DFT results

SnGe<sub>5</sub> (space group No. 156), (11-20) slab, 6.3 Å film, hydrogen-capped | PBE | ionization energy: 4.67 eV
TiTaSi4 (space group Amm2), neutral Si vacancy (site 2 of 4), 30-atom cell, from the pure elements | PBEsol | formation enthalpy: -0.22 eV
Ti3MoN2 (space group Imm2), (010) surface, 6.3 Å film | PET-OMat-S (machine-learned potential) | surface energy σ: 1.80 J/m^2
TaC (tantalum carbide) (space group No. 186), neutral C-site vacancy (V<sub>C</sub>) (site 1 of 2), 32-atom cell, C-rich | PET-MAD-S 1.6 (machine-learned potential) | formation enthalpy: 1.95 eV
HfWVC<sub>3</sub> (space group No. 156), (11-20) slab, 6.3 Å film | PET-OMAD-S (machine-learned potential) | surface energy σ: 3.10 J/m^2
In4TeSeS2 (space group Cm), sheet, 1 layer | r2SCAN+D3(BJ) | energy of cleavage: 0.23 J/m^2
Al2TeSe (space group R3m) | PBE+D3(BJ) | cell volume per atom: 27.4 Å^3/atom
Nb<sub>2</sub>Cr<sub>2</sub>CN (space group No. 99) | PBEsol | cell volume per atom: 11.1 Å^3/atom
In<sub>2</sub>GaN<sub>3</sub> (space group No. 156) | PBE+D3(BJ) | calculated band gap: 0.00 eV
ordered Sn<sub>0.5</sub>Ge<sub>0.5</sub>Se<sub>0.5</sub>Te<sub>0.5</sub> (space group No. 160), (11-20) slab, 8.4 Å film | HSE06@PBE | ionization energy: 4.80 eV
ordered Mg<sub>0.5</sub>Cd<sub>0.5</sub>S (space group No. 166), Al dopant on a Cd site (Al<sub>Cd</sub>), 1 in 7 | r²SCAN | unit-cell edge length a: 3.761 Å | lattice constant c: 18.40 Å | average bond length at the dopant site (6 nearest neighbors): 2.518 Å | per-atom volume change ΔV/V<sub>0</sub>: -1.115 %
PtNiAl3 (space group P3m1) | PBE | unit-cell edge length a: 4.151 Å | lattice constant c: 5.075 Å | density: 7.340 g/cm^3 | nearest-neighbor distance averaged over all atoms: 2.486 Å | minimum interatomic distance: 2.458 Å
ordered Hg<sub>0.5</sub>Cd<sub>0.5</sub>Se<sub>0.5</sub>Te<sub>0.25</sub>S<sub>0.25</sub> (space group No. 35) | LDA | calculated band gap: 0.00 eV
EuGe2-type calcium disilicide (space group No. 164), (11-20) slab, 7.8 Å film | LDA | work function: 4.04 eV
Cs<sub>2</sub>HgO<sub>2</sub> (space group No. 139), (110) slab, 12.8 Å film | HSE06@PBE | calculated smallest valence-to-conduction band gap at the same k-point: 3.539 eV
ordered Al<sub>0.25</sub>In<sub>0.75</sub>Sb (space group No. 215) | PET-OMAD-S+D3(BJ) (machine-learned potential) | shear sound speed (polycrystalline): 1.982 km s⁻¹ | Debye temperature from elastic constants: 207.9 K